{"formula": "Ga-Zn-O in the amorphous phase (Ga:Zn at. ratio 5:1)", "case": "Ga atom (bonded to 4 O; 3.34 Å from the defect) at an O vacancy holding two H (charge +2; as one H on metal and a hydroxyl; the missing O was bonded to 3 Ga; nearest metals Ga at 1.8 Å, Ga at 1.8 Å, Ga at 2.5 Å, Ga at 3.3 Å and Ga at 3.4 Å)", "xc": "HSE06 on r2SCAN geometries", "remark": "such values missed their lab check; a learned potential made the glass", "nuclear quadrupole coupling constant C_Q of ⁷¹Ga [MHz]": 26.4}
{"formula": "In-Ga-O in the amorphous phase (In:Ga at. ratio 1:5)", "case": "Ga atom (bonded to 4 O; to 5 O without the defect; 3.41 Å from the defect) at interstitial H (charge +1; as a hydroxyl; nearest metals Ga at 2.4 Å, Ga at 2.6 Å, Ga at 2.9 Å, Ga at 2.9 Å and In at 3.1 Å)", "xc": "r2SCAN meta-GGA", "remark": "such values missed their lab check; a learned potential made the glass; includes a lasting rearrangement of the glass", "nuclear quadrupole coupling constant C_Q of ⁷¹Ga [MHz]": -19.7, "asymmetry parameter η of the electric field gradient tensor": 0.22}
{"formula": "Ga-Zn-O in the amorphous phase (Ga:Zn at. ratio 2:1)", "case": "Ga atom (neighbours O at 1.81, 1.82 and 1.86 Å; H at 1.67 Å; nearest metal Ga at 3.12 Å; 1.67 Å from the defect) at an O vacancy holding two H (charge 0; as two H on metals; the missing O was bonded to 3 Ga; nearest metals Ga at 1.8 Å, Ga at 2.1 Å, Ga at 2.2 Å, Zn at 3.4 Å and Ga at 3.5 Å)", "xc": "HSE06 on r2SCAN geometries", "remark": "such values missed their lab check; a learned potential made the glass", "nuclear quadrupole coupling constant C_Q of ⁷¹Ga [MHz]": 21.6, "asymmetry parameter η of the electric field gradient tensor": 0.34}
{"formula": "low-density amorphous InGaZnO4 (5.53 g/cm³)", "case": "Ga atom (bonded to 4 O; 3.05 Å from the defect) at an O vacancy with one H 4.3 Å away (charge +1; as H on metal; the missing O was bonded to 3 Ga and 1 Zn; the metals nearest to the vacant site are Ga at 2.1 Å, Zn at 2.2 Å, Ga at 2.4 Å, Ga at 2.5 Å and Ga at 3.1 Å)", "xc": "LAK on r2SCAN geometries", "remark": "such values missed their lab check; a learned potential made the glass; the structure isn't a minimum in HSE06", "nuclear quadrupole coupling constant C_Q of ⁷¹Ga [MHz]": 14.8}
{"formula": "amorphous In-Ga-Zn oxide (In:Ga:Zn = 1:4:1)", "case": "Ga atom (with a share of the trapped electrons; neighbours O at 1.89, 1.94 and 2.01 Å; nearest metal Ga at 2.56 Å; 1.5 Å from the defect) at an O vacancy holding one H (charge -1; as H on metal; the missing O was bonded to 3 Ga and 1 Zn; nearest metals Ga at 1.5 Å, Ga at 1.8 Å, Zn at 2.2 Å, Ga at 2.4 Å and Zn at 3.4 Å)", "xc": "r2SCAN meta-GGA", "remark": "such values missed their lab check; a learned potential made the glass; it may ionize in a larger cell; metals trap two of the electrons, and in HSE06 such forms are almost never as stable as charge +1", "nuclear quadrupole coupling constant C_Q of ⁷¹Ga [MHz]": 27.0, "asymmetry parameter η of the electric field gradient tensor": 0.57}
{"formula": "amorphous Ga2O3", "case": "Ga atom (bonded to 4 O and 1 H; to 4 O without the defect; 1.70 Å from the defect) at an O vacancy holding one H (charge +1; as H on metal; the missing O was bonded to 3 Ga; nearest metals Ga at 1.7 Å, Ga at 2.1 Å, Ga at 2.3 Å, Ga at 3.3 Å and Ga at 3.3 Å)", "xc": "HSE06 on r2SCAN geometries", "remark": "such values missed their lab check; a learned potential made the glass", "nuclear quadrupole coupling constant C_Q of ⁷¹Ga [MHz]": 16.1}